Crystal	Space group	Theory	Result
Ca3Rh2H12	P-3m1	r2SCAN + SOC	valence-band spin-splitting energy 0.00 meV; α (VB spin splitting) 0.00 eV Å; CB spin splitting 0.00 meV; spin-splitting strength α in the conduction band 0.00 eV Å
Be₃Al₂Si₆O₁₈	P6/mcc	r2SCAN + SOC	valence-band spin-splitting energy 0.00 meV; α (VB spin splitting) 0.00 eV Å; CB spin splitting 0.00 meV; spin-splitting strength α in the conduction band 0.00 eV Å
Cs2S2	P41212	r2SCAN + SOC	valence-band spin-splitting energy 6 meV; α (VB spin splitting) 0.09 eV Å; CB spin splitting 4 meV
Ga2AlTe3	C2/m	r2SCAN + SOC	valence-band spin-splitting energy 0.00 meV; α (VB spin splitting) 0.00 eV Å; CB spin splitting 0.00 meV; spin-splitting strength α in the conduction band 0.00 eV Å
Cs₃BaCa₂Cl₉	P-3m1	r2SCAN + SOC	valence-band spin-splitting energy 0.00 meV; α (VB spin splitting) 0.00 eV Å; CB spin splitting 0.00 meV; spin-splitting strength α in the conduction band 0.00 eV Å
Rb₂PtBr₂Cl₄	I4/mmm	r2SCAN + SOC	valence-band spin-splitting energy 0.00 meV; α (VB spin splitting) 0.00 eV Å; CB spin splitting 0.00 meV; spin-splitting strength α in the conduction band 0.00 eV Å
LiMgCl₃	C2/m	r2SCAN + SOC	valence-band spin-splitting energy 0.00 meV; α (VB spin splitting) 0.00 eV Å; CB spin splitting 0.00 meV; spin-splitting strength α in the conduction band 0.00 eV Å
LaTeBr	Pnma	r2SCAN + SOC	valence-band spin-splitting energy 0.00 meV; α (VB spin splitting) 0.00 eV Å; CB spin splitting 0.00 meV; spin-splitting strength α in the conduction band 0.00 eV Å
SnPO₃F	P2₁/c	r2SCAN + SOC	valence-band spin-splitting energy 0.00 meV; α (VB spin splitting) 0.00 eV Å; CB spin splitting 0.00 meV; spin-splitting strength α in the conduction band 0.00 eV Å
Tl₃Y(BO₃)₂	P-3m1	r2SCAN + SOC	valence-band spin-splitting energy 0.00 meV; α (VB spin splitting) 0.00 eV Å; CB spin splitting 0.00 meV; spin-splitting strength α in the conduction band 0.00 eV Å
tetragonal CsAuI₃ perovskite	-	r2SCAN + SOC	valence-band spin-splitting energy 0.00 meV; α (VB spin splitting) 0.00 eV Å; CB spin splitting 0.00 meV; spin-splitting strength α in the conduction band 0.00 eV Å
skutterudite Co₂Ge₃S₃	-	r2SCAN + SOC	valence-band spin-splitting energy 0.00 meV; α (VB spin splitting) 0.00 eV Å; CB spin splitting 0.00 meV; spin-splitting strength α in the conduction band 0.00 eV Å
La2H4Se	R-3m	r2SCAN + SOC	valence-band spin-splitting energy 0.00 meV; α (VB spin splitting) 0.00 eV Å; CB spin splitting 0.00 meV; spin-splitting strength α in the conduction band 0.00 eV Å
Cs2Ag2PdBr6	C2/m	r2SCAN + SOC	valence-band spin-splitting energy 0.00 meV; α (VB spin splitting) 0.00 eV Å; CB spin splitting 0.00 meV; spin-splitting strength α in the conduction band 0.00 eV Å
Rb₂TiCl₂F₄	C2/m	r2SCAN + SOC	valence-band spin-splitting energy 0.00 meV; α (VB spin splitting) 0.00 eV Å; CB spin splitting 0.00 meV; spin-splitting strength α in the conduction band 0.00 eV Å
C₈H₁₀N₄O₂	P2₁/c	r2SCAN + SOC	valence-band spin-splitting energy 0.00 meV; α (VB spin splitting) 0.00 eV Å; CB spin splitting 0.00 meV; spin-splitting strength α in the conduction band 0.00 eV Å